Calculated properties

[GFN1-xTB (tight binding)] zirconium titanium selenide Zr3TiSe8, 2D sheet (remark: doubtful: the cell and its end members may not have kept one structure): energy of mixing from TiSe2 and ZrSe2 as such sheets = 16.24 meV/atom